## KLiTe (space group P4/nmm), neutral O interstitial, under -1% of biaxial strain in the (001) plane, 24-atom cell, from the pure elements
PBE results
E_form: -1.2 eV

## Nb2CO (space group P-6m2), neutral O self-interstitial (O_i), 36-atom cell, from the pure elements
MACE-MPA-0 (machine-learned potential) results
E_form: -1.5 eV

## Mg2Cd2SeTe3 (space group Pmmm), neutral Cd-on-Mg antisite, 32-atom cell, from the pure elements
MACE-MPA-0 (machine-learned potential) results
E_form: 1.1 eV

## SnSi2O6 (space group C2/c), neutral Sn vacancy, 36-atom cell, from the pure elements
PBEsol results
E_form: 12.1 eV

## SrAg2Sn2 (space group I4/mmm), neutral Sr-on-Sn antisite (Sr_Sn), 25-atom cell, from the pure elements
PBE results
E_form: 0.6 eV

## InAlO3 (space group R3c), neutral Al-site vacancy (V_Al), 40-atom cell, from the pure elements
PBEsol results
E_form: 12.4 eV

## Y3Pd4 (space group R-3), neutral Pd-on-Y antisite (Pd_Y), 28-atom cell, Y-rich
PET-OMAD-S (machine-learned potential) results
E_form: 3.1 eV

## SiO2 (space group I41/amd), neutral O vacancy, 30-atom cell, Si-rich
PBE results
remark: doubtful: it includes the strain energy of another functional's geometry
E_form: 2.4 eV

## Mg5CdO6 (space group C2/m), neutral O-site vacancy (V_O) (next to 6 Mg), 36-atom cell, from the pure elements
MACE-MPA-0 (machine-learned potential) results
E_form: 7.3 eV

## InSbTe3, neutral Te-site vacancy (V_Te) (next to 2 In and 1 Sb) in a sheet, 20-atom cell, from the pure elements
PET-MAD-S 1.6 (machine-learned potential) results
E_form: 1.2 eV

## RhPt (space group R-3m), neutral Rh-site vacancy (V_Rh), 32-atom cell, Pt-rich
rSCAN results
remark: doubtful: it includes the strain energy of another functional's geometry
E_form: 1.1 eV

## MoSSe (space group P-6m2), neutral Se-site vacancy (V_Se), 24-atom cell, from the pure elements
r2SCAN+rVV10 results
remark: doubtful: it includes the strain energy of another functional's geometry
E_form: 2.7 eV

## CsScBr2Cl (space group Cmmm), neutral Sc-site vacancy (V_Sc), under +2.25% of biaxial strain in the (110) plane, 30-atom cell, from the pure elements
PBEsol results
E_form: -0.8 eV

## PdZnAl6 (space group Pmmm), neutral Al-site vacancy (V_Al) (site 1 of 3), 32-atom cell, from the pure elements
MACE-MPA-0 (machine-learned potential) results
E_form: 0.6 eV

## AuCrS2 (space group R-3m), neutral Cr-on-Au antisite, 32-atom cell, from the pure elements
LAK results
remark: doubtful: it includes the strain energy of another functional's geometry
E_form: 0.5 eV

## Hf3ZrSi4Se2S2 (space group Cm), neutral Hf-site vacancy (V_Hf) (next to 4 S, 1 Se and 4 Si), 48-atom cell, from the pure elements
PBE results
remark: doubtful: it includes the strain energy of another functional's geometry
E_form: 4.7 eV

## Mg5ZnO6 (space group Cmmm), neutral Mg vacancy (site 3 of 3), 24-atom cell, from the pure elements
LDA results
remark: doubtful: it includes the strain energy of another functional's geometry
E_form: 7.9 eV

## CdZn3S2Se2 (space group P3m1), neutral Cd-site vacancy (V_Cd), 32-atom cell, from the pure elements
LDA results
remark: doubtful: it includes the strain energy of another functional's geometry
E_form: 3.9 eV

## HfSi3O8 (space group C2), neutral Si self-interstitial (Si_i), 24-atom cell, from the pure elements
PBE results
remark: doubtful: it includes the strain energy of another functional's geometry
E_form: 3.0 eV

## ZnSiO3 (zinc metasilicate) (space group P-1), neutral Cu interstitial (Cu_i), 30-atom cell, from the pure elements
PBEsol results
E_form: 3.6 eV

## Ge2Si5 (space group P1), neutral Si-site vacancy (V_Si) (site 1 of 10), 28-atom cell, Si-rich
PBEsol results
E_form: 3.0 eV

## FeN (iron mononitride) (space group I-4m2), neutral B interstitial (B_i), under +2.4% of biaxial strain in the (001) plane, 32-atom cell, Fe-rich
PBEsol results
E_form: 0.1 eV

## ZrSnSe4 (space group P-3m1), neutral Se-site vacancy (V_Se) (next to 3 Sn), 24-atom cell, from the pure elements
PBE results
remark: doubtful: it includes the strain energy of another functional's geometry
E_form: 1.0 eV

## Zn2Ga3AlO8 (space group R-3m), neutral Al-on-Zn antisite (Al_Zn), 28-atom cell, from the pure elements
SevenNet-0+D3(BJ) (machine-learned potential) results
E_form: -1.9 eV